First-principles data

compound; system; theory; remark; ¹⁷O quadrupolar coupling constant C_Q [MHz]; quadrupolar asymmetry
amorphous InGaZnO4 cooled from the melt at 3 K/ps; "O atom (bonded to 2 In and 1 Ga; 3.36 Å from the defect) at an O vacancy (charge 0; the missing O was bonded to 2 Ga and 1 Zn; nearest metals Ga at 1.4 Å, Zn at 1.4 Å, Ga at 2.1 Å, Zn at 3.5 Å and Zn at 3.6 Å)"; r²SCAN; "such values missed their lab check; a learned potential made the glass"; 3.66; 0.31